Computed values

* Li2BaIrBr8 (P2/m): r2SCAN+rVV10 nearest-neighbour bond length d(Ir–Br) 2.44 Å, nearest-neighbour bond length d(Li–Br) 2.69 Å, nearest-neighbour bond length d(Ba–Br) 3.20 Å
* BiIn5La6 (Immm, #71): DFT (r2SCAN) nearest-neighbour bond length d(La–In) 3.36 Å, nearest-neighbour bond length d(La–Bi) 3.43 Å